formula	space group	case	functional	remark	result
V2TaTiC4	P2/c	-	PBE	-	shortest distance from V to its first shell of neighbours 2.084 Å; longest distance from V to its first shell of neighbours 2.145 Å
TaNbV2O10	Pm	+2.4% biaxial strain in the (100) plane, other dimensions held	r2SCAN	doubtful: two programs disagree under PBEsol	shortest distance from V to its first shell of neighbours 1.589 Å
V2Mo2S7Se	Pm, monoclinic	-	PBE+D3(BJ)	-	shortest distance from V to its first shell of neighbours 2.344 Å; longest distance from V to its first shell of neighbours 2.349 Å
VTa3O10	Pm, monoclinic	-	LDA	-	shortest distance from V to its first shell of neighbours 1.670 Å; longest distance from V to its first shell of neighbours 1.930 Å
Sb4GaVO10	Cm, monoclinic	-	PBE	-	shortest distance from V to its first shell of neighbours 1.718 Å; longest distance from V to its first shell of neighbours 1.731 Å
VTi3Si3Ge	Pm, monoclinic	-	PBEsol	-	shortest distance from V to its first shell of neighbours 2.482 Å; longest distance from V to its first shell of neighbours 3.070 Å
Sn2VMoSe8	P2/m, monoclinic	-	rev-vdW-DF2	-	shortest distance from V to its first shell of neighbours 2.474 Å; longest distance from V to its first shell of neighbours 2.525 Å
VCa2N3	C2/c, monoclinic	-	PBEsol	-	shortest distance from V to its first shell of neighbours 1.740 Å; longest distance from V to its first shell of neighbours 1.859 Å
VW3Ta2C6	Cm, monoclinic	-	r2SCAN	-	shortest distance from V to its first shell of neighbours 2.148 Å; longest distance from V to its first shell of neighbours 2.224 Å
VCrTe4	P2/m, monoclinic	-	rev-vdW-DF2	-	shortest distance from V to its first shell of neighbours 2.698 Å; longest distance from V to its first shell of neighbours 2.707 Å
VCl2 (vanadium(II) chloride)	C2/m, monoclinic	-	PBE+D3(BJ)	-	shortest distance from V to its first shell of neighbours 2.447 Å; longest distance from V to its first shell of neighbours 2.458 Å
NbV2TiO8	C2/m, monoclinic	-	PBE	-	shortest distance from V to its first shell of neighbours 1.955 Å; longest distance from V to its first shell of neighbours 2.007 Å
V2Hf2Si3Ge	Pm, monoclinic	-	r2SCAN	-	shortest distance from V to its first shell of neighbours 2.502 Å; longest distance from V to its first shell of neighbours 2.884 Å
PtVTe4	P2/m, monoclinic	-	PBEsol	-	shortest distance from V to its first shell of neighbours 2.680 Å; longest distance from V to its first shell of neighbours 2.711 Å
Al2VTaSc2As2	Pm, monoclinic	-	PBEsol	-	shortest distance from V to its first shell of neighbours 2.615 Å; longest distance from V to its first shell of neighbours 2.895 Å
SnVSe4	P2/m, monoclinic	-	PBE+D3(BJ)	-	shortest distance from V to its first shell of neighbours 2.485 Å; longest distance from V to its first shell of neighbours 2.524 Å
V4TiZrSi12	P2, monoclinic	-	r2SCAN	-	shortest distance from V to its first shell of neighbours 2.472 Å; longest distance from V to its first shell of neighbours 2.766 Å